| Formula | Symmetry | Case | Method | Remark | Result |
|---|---|---|---|---|---|
| (10-10)-oriented Sc3Zn4Si2 surface | P-62m | 5.6 Å thick film | SOGGA | - | DOS near EF (about ±0.2 eV) 0.487 states/eV per atom |
| PrC3O6H3 | R3m | neutral O vacancy (VO) (2-fold site), calculated in a cell of 26 atoms | DFT-PBEsol | - | mean radial displacement of the defect's first coordination shell (positive outward) -0.523 Å; max. displacement of host atoms 0.873 Å |
| Sc4RhInGa2 | R-3m | (10-10) surface, 6.8 Å film | r2SCAN+SOC | doubtful: it includes the strain energy of another functional's geometry | surface energy 1.3 J/m² |
| ScIn5N6 | P3m1 | neutral In vacancy (site 5 of 5), 36-atom cell | DFT-r2SCAN | - | total magnetization of the cell 3 μ_B |
| (0 0 1)-oriented cryolite-type sodium hexafluoroscandate surface | - | 8.1 Å thick film | DFT-r2SCAN | - | ionization energy 8.0 eV |
| Ta2VRu5 | Pbam | neutral Ta antisite on the vanadium site (Ta_V), calculated in a cell of 32 atoms | DFT (LDA) | - | DOS near EF (about ±0.4 eV) 0.564 states/eV per atom |
| BaZrNb2O8 | P-3m1 | - | MACE-MPA-0 (machine-learned potential) | - | bulk modulus B0 64 GPa |
| (1 1 0)-oriented TaCu2Zn3 surface | P4/mmm | 8.0 Å thick film | DFT-r2SCAN | - | DOS near EF (about ±0.2 eV) 0.448 states/eV per atom |
| MnCo2 | Cmcm | (010) surface, 6.3 Å film | DFT-HSE06 | - | calculated VBM–CBM gap 0.0 eV |
| WSO2 | Cmmm | - | DFT-r2SCAN | - | crystallographic density Dx 5.607 g/cm^3; mean nearest-neighbor separation 2.015 Å; unit-cell edge length a 8.500 Å; cell length b 12.41 Å; cell parameter along the c axis 4.177 Å; average nearest-neighbor distance around O (CN = 2) 1.964 Å |
| Pt3Sn2 | Pnma | (001) surface, 8.8 Å film | DFT (LDA) | - | E_vac − EF 5.0 eV |
| ZnIn2TiO6 | R3 | neutral O vacancy (VO) (3-fold site), calculated in a cell of 40 atoms | DFT-HSE06 | - | max. displacement of host atoms 0.476 Å |
| Fe3Sn | Pm-3m | (111) surface, 8.6 Å film | DFT (LDA) | doubtful: it includes the strain energy of another functional's geometry | surface energy 1.6 J/m² |
| Ta2Rh3 | Fdd2 | - | DFT-HSE06 | - | DOS near EF (about ±0.2 eV) 0.475 states/eV per atom |
| PbHg3Te4 | P-43m | In substituting for Pb, 1 in 4 | DFT (LDA) | doubtful | ΔE_sub -0.6 eV |
| (1 0 0)-oriented CoCu surface | P4/nmm | 7.1 Å thick film | DFT-PBEsol | - | E_vac − EF 4.8 eV |
| Au2Zn2Al | P2/c | substitutional Si on the Al site (SiAl), site fraction 1/6 | AM05 | doubtful: it includes the strain energy of another functional's geometry | ΔE_sub 1.0 eV |
| MnPd6Al | P4/mmm | neutral Al-on-Mn antisite, 32-atom cell | PBEsol+DMFT | - | largest persistent d-electron local moment in the paramagnet 4.047 μ_B; maximum instantaneous local moment of a d shell 4.133 μ_B |
| ScAgGa | P-6m2 | neutral H interstitial, 36-atom cell, from the pure elements | DFT-PBEsol | - | energy of formation 0.1 eV |
| Ni9In2Sb | P4/mmm | neutral In vacancy (VIn), calculated in a cell of 48 atoms | DFT-PBEsol | - | DOS near EF (about ±0.4 eV) 1.098 states/eV per atom; spin polarization near EF -21.14 %; total magnetization of the cell 5.892 μ_B; maximum local spin moment 0.399 μ_B |
| CsRbMgCdSb2 | Pmm2 | - | BEEF-vdW | - | mean atomic volume 37 Å³ per atom |
| (1 0 0)-oriented CaNiAsN surface | P4/nmm | 5.5 Å thick film | DFT-r2SCAN | - | DOS near EF (about ±0.2 eV) 0.359 states/eV per atom |
| GaAlS2Se | Cm | substitutional Cd on the Al site (CdAl), site fraction 1/6 | DFT-r2SCAN | - | ΔE_sub 2.1 eV |
| (1 0 0)-oriented SrLa5In6 surface | Immm | 8.3 Å thick film | DFT-r2SCAN | - | surface energy 0.8 J/m² |